Computed values

ScRu₂Sb (Fm3̄m, No. 225) by r²SCAN => avg. Bader vol. (Sc) 9.5 Å^3, avg. Bader vol. (Ru) 18.2 Å^3, avg. Bader vol. (Sb) 17.9 Å^3
Ba2MnSbO6 (I4/mmm) by HSE06 => calculated E_g (direct) 2.43 eV, bandgap calculated with spin–orbit coupling (SOC) 1.69 eV
K₂SrAcO₄ (P2/m, No. 10) by r²SCAN => cell volume per atom 19.2 Å^3/atom
Ti₂NbGa₂ (P4/mbm, No. 127) by r²SCAN => nearest-neighbour Ga–Ga distance 2.48 Å, distance between the nearest titanium and gallium atoms 2.58 Å, distance between the nearest niobium and gallium atoms 2.77 Å
RbSbS₃ (P2₁, No. 4) by r²SCAN+rVV10 => nearest-neighbour S–S distance 2.06 Å, distance between the nearest antimony and sulfur atoms 2.33 Å, distance between the nearest rubidium and sulfur atoms 3.39 Å
FeHf₄S₈ (C2/m, No. 12) by r²SCAN => distance between the nearest iron and sulfur atoms 2.51 Å, distance between the nearest hafnium and sulfur atoms 2.52 Å
V₂CoIrSi₂ (Pm, No. 6), 193Ir Mössbauer spectrum by r²SCAN => ⟨δ⟩ relative to Ir metal 1.96 mm/s
TlSn₂VBr₈ (P1̄, No. 2) by r²SCAN+U+rVV10 => J_s 0.062 T
K₂NaScI₆ (R3, No. 146) by r²SCAN+rVV10 => avg. Bader vol. (K) 24.2 Å^3, avg. Bader vol. (Na) 9.9 Å^3, avg. Bader vol. (Sc) 11.4 Å^3, avg. Bader vol. (I) 54.2 Å^3
HfZrIr (Pnma, No. 62) by r²SCAN => distance between the nearest zirconium and iridium atoms 2.65 Å, distance between the nearest hafnium and iridium atoms 2.67 Å
Sr₃Rh₂O₉ (R3̄c, No. 167) by r²SCAN => distance between the nearest rhodium and oxygen atoms 1.83 Å, distance between the nearest strontium and oxygen atoms 2.73 Å
YCu₂Te₃ (C2/m, No. 12) by r²SCAN+rVV10 => elastic modulus c44 13.7 GPa, elastic modulus c55 12.6 GPa, elastic modulus c66 15.2 GPa, elastic modulus c15 10.0 GPa, elastic modulus c25 1.7 GPa, elastic modulus c35 3.1 GPa
C₄₄H₂₄N₄ (P1̄, No. 2) by r²SCAN => electronic band gap at the r2SCAN level without SOC 0.31 eV
Pt₃Ag₅ (C2/m, No. 12) by r²SCAN => D(E_F) with spin-orbit interaction 0.54 per eV per atom
C12H8CdI2N4O (P21) by r²SCAN+rVV10 => mean Bader charge on cadmium atoms 1.05 e, mean Bader charge on carbon atoms 0.38 e, mean Bader charge on oxygen atoms -1.14 e, mean Bader charge on nitrogen atoms -1.04 e, mean Bader charge on hydrogen atoms 0.11 e, mean Bader charge on iodine atoms -0.57 e
AgBIF₄ (C2/m, No. 12) by r²SCAN+rVV10 => E_form -2.14 eV atom⁻¹